Computed values

The (101) surface of AgCd2AlSe4 (space group I-42m) was studied in r2SCAN meta-GGA (remark: may be polar), where its surface energy equals 0.55 J/m².
Within r2SCAN meta-GGA, the (10-11) surface of NdHfSbO6 (space group P312) is found to have a surface energy of 1.12 J/m².
The (001) surface plane of Ta4SiB (space group P4/mcc, No. 124) was studied in r2SCAN meta-GGA, where its surface energy equals 2.94 J/m².
The (4-3-11) surface plane of Sr6CdSn(BO3)6 (space group R-3, No. 148) was studied in r2SCAN meta-GGA (remark: may be polar), where its surface energy equals 1.08 J/m².
The (110) surface plane of V2WO6 (space group P4_2/mnm, No. 136) was studied in r2SCAN meta-GGA, where its surface energy equals 0.86 J/m².
The (011) surface plane of CaBiTaO5 (space group Pbca, No. 61) was studied in r2SCAN meta-GGA (remark: perhaps lowered by a distortion), where its surface energy equals 0.89 J/m².
The (102) surface plane of Be2SnGeP4 (space group I-4, No. 82) was studied in r2SCAN meta-GGA, where its surface energy equals 1.08 J/m².
The (10-17) surface plane of Mn2InCr3Se8 (space group R-3m, No. 166) was studied in r2SCAN meta-GGA (remark: may be polar), where its surface energy equals 0.70 J/m².
Within r2SCAN meta-GGA, the (100) surface plane of MgRh2S4 (space group Fd-3m, No. 227) is found to have a surface energy of 0.96 J/m².
Within r2SCAN+rVV10, the (100) surface plane of ScVTe2O8 (space group P2_1/c, No. 14) is found to have a surface energy of 0.29 J/m².
The (103) surface of CaY2O2 (space group I4/mmm) was studied in GGA-PBEsol, where its surface energy equals 0.67 J/m².
Within r2SCAN meta-GGA, the (023) surface plane of Sc2TiO5 (space group Cmc2_1, No. 36) is found to have a surface energy of 1.05 J/m².